Calculated properties

Formula, Symmetry, System, Theory, Remark, E_surf [J m-2], measured
body-centered cubic Mo, -, "(110) surface plane, 11.1 Å film", MEAM (force field), -, 2.84, Mo (Im-3m): mean surface energy 1.96 J/m² (solid at melting point)
HfTiSi2, "P21/m, no. 11", "(010) surface plane, 5.6 Å film", revPBE, doubtful: it includes the strain energy of another functional's geometry, 1.69, -
Na2Zn, "I4/mcm, no. 140", "(101) surface plane, 9.0 Å film", MACE-MPA-0 (machine-learned potential), -, 0.24, -
RuPtO4, "Cmmm, no. 65", "(100) surface plane, 9.7 Å film", MACE-MPA-0 (machine-learned potential), -, 0.98, -
alpha-Ti, -, "(0001) surface plane, 4.6 Å film", SCAN, doubtful: it includes the strain energy of another functional's geometry, 2.07, Ti (P63/mmc): mean surface energy 1.7 J/m²
Zr4CN3, "C2/m, no. 12", "(010) surface plane, 6.4 Å film", r2SCAN, doubtful: it includes the strain energy of another functional's geometry, 2.76, -
ScTaC2, "R-3m, no. 166", "(11-20) surface plane, 4.8 Å film", PET-MAD-S 1.6 (machine-learned potential), -, 3.55, -
cerussite (PbCO3), -, "(010) surface plane, 5.2 Å film", SCAN, doubtful: it includes the strain energy of another functional's geometry, 0.39, -
HfVN2, P-6m2, "(11-20) surface, 5.3 Å film", r2SCAN, doubtful: it includes the strain energy of another functional's geometry, 1.46, -
rock salt TiN, "Fm-3m, no. 225", "(001) surface plane, 4.2 Å film", LDA (VWN), doubtful: it includes the strain energy of another functional's geometry, 1.86, -
Ni2Al5, "C2/m, no. 12", "(100) surface plane, 13.3 Å film", PBEsol, -, 1.23, -
TiAg, "P4/nmm, no. 129", "(100) surface plane, 8.5 Å film", optB86b-vdW, doubtful: it includes the strain energy of another functional's geometry, 1.90, -